compound & symmetry & system & theory & result \\
\hline
HgGa4Sb4Te & R3m & - & HSE06 & calculated direct gap Eg,dir 0.489 eV; directional harmonic mean hole mass ⟨1/mh*⟩⁻¹ 0.072 m₀ \\
In1 N4 Sc3 & Pm-3m & -3% strain applied along the [111] axis & HSE06 & calculated bandgap energy 1.35 eV \\